DFT results

Crystal  Space group  Case  Method  Remark  Result
CaCu2Ga3  No. 191  neutral antisite gallium on the copper sublattice (GaCu), supercell size: 36 atoms, reference: pure elements  DFT-r2SCAN  -  defect formation energy 0.57 eV
NpOSe  No. 129  selenium-site arsenic (AsSe), sublattice concentration 1/8  DFT-PBEsol  -  net spin moment of the cell 23.17 μB; largest spin moment on one atom 2.678 μB
Ti2TaZn6  P6/mmm  Ag substituting for Zn, 1 in 18  r2SCAN+SOC  -  density of states within about 0.4 eV of the Fermi level 0.648 states/eV per atom
K3NbSe2Te2  No. 42  tellurium-site arsenic (AsTe), sublattice concentration 1/8  DFT-HSE06  -  lattice constant a 10.77 Å; lattice constant b 12.73 Å; lattice constant c 8.622 Å; mean distance from the doped site to its nearest neighbour 2.445 Å; change in volume per atom -0.554 %
Nb3CN2  P-62m  (10-10) surface, 8.9 Å film  DFT-r2SCAN  -  work function 4.02 eV
AgAuTe  No. 12  (001) facet, d_slab = 11.1 Å  DFT-HSE06  -  density of states within about 0.2 eV of the Fermi level 0.154 states/eV per atom
ScZn2Ga2  No. 139  (100) facet, d_slab = 7.8 Å  r2SCAN+rVV10  doubtful  density of states within about 0.2 eV of the Fermi level 0.587 states/eV per atom
CuV2F12  No. 2  -  rVV10  -  shear modulus (Hill average) 12.90 GPa; Young's modulus (Hill average) 32.27 GPa; largest spin moment on one atom 0.729 μB; Poisson's ratio (Hill average) 0.251
ZrSnS2Se2  No. 164  tin-site hafnium (HfSn), sublattice concentration 1/4  HSE06+D3(BJ)  doubtful: it includes the strain energy of another functional's geometry  substitution energy -3.20 eV
SrMg4Pd2  P42/mnm  neutral Mg-on-Pd antisite, 28-atom cell, from the pure elements  PET-MAD-S 1.6 (machine-learned potential)  -  defect formation energy 2.02 eV
MgTiFe4  No. 216  neutral antisite titanium on the magnesium sublattice (TiMg), supercell size: 24 atoms, reference: pure elements  PET-OMat-S (machine-learned potential)  -  defect formation energy -0.92 eV
MgBeSn2As4  No. 82  magnesium-site strontium (SrMg), sublattice concentration 1/4  r2SCANh  -  calculated widest gap near the Fermi level 1.123 eV; calculated gap between filled and empty levels 1.123 eV
Ba5Cr5O14  No. 164  chromium-site tantalum (TaCr) (site 3 of 3), sublattice concentration 1/5  DFT-r2SCAN  not the ground state  lattice constant a 5.792 Å; lattice constant c 12.19 Å; mean distance from the doped site to its 4 nearest neighbours 1.844 Å; change in volume per atom 3.934 %
Mg3Au  No. 157  gold-site silver (AgAu), sublattice concentration 1/18  DFT-HSE06  -  density of states within about 0.4 eV of the Fermi level 0.247 states/eV per atom
SrCoSeO6  No. 149  (11-20) facet, d_slab = 9.7 Å  DFT-HSE06  -  ionization potential 7.92 eV
Nb2MoSe6  P-1  -  r2SCAN+D3(BJ)  -  density of states within about 0.4 eV of the Fermi level 0.336 states/eV per atom
PtNi5GeSi5  No. 6  neutral vacancy on the nickel sublattice (VNi) (site 3 of 5), 24-atom simulation cell  HSE12s  -  density of states within about 0.4 eV of the Fermi level 0.223 states/eV per atom
Ba2Fe2OSe2F2  No. 139  neutral vacancy on the fluorine sublattice (VF), 36-atom simulation cell  PBEsol+DMFT  -  largest lasting moment of a d shell in the paramagnet 3.826 μB; largest instantaneous moment of a d shell 3.851 μB
Mg2YAu2  No. 139  -  DFT-HSE06  doubtful: it includes the strain energy of another functional's geometry  energy of formation -0.64 eV per atom
Ba2Au4AlGe3  No. 115  -  AM05  -  density of states within about 0.4 eV of the Fermi level 0.455 states/eV per atom
Sn6Se11S  Cm  -  DFT (LDA)  -  calculated band gap 0.54 eV
Nb2RhAl3  No. 194  -  PBEsol+DMFT  -  calculated band gap 0.00 eV
CaPd4P2  P42/mnm  (001) surface, 9.2 Å film  r2SCAN+D3(BJ)  -  work function 4.16 eV
NbIr4Al5  P4/mmm  (110) surface, 8.4 Å film  MS-B86bl  -  calculated band gap 0.00 eV